First-principles data

N dangling bond (backed by three Ga) with O in place of the N near the interface of SiO2 on the polar faces of GaN, 1.1 Å deep in GaN, interface 2, N-face (000-1) GaN/SiO2
functional: HISS
remark: one site in one model; shallow levels aren't counted
stable charge state for EF from EV to EC in GaN: 0.00 e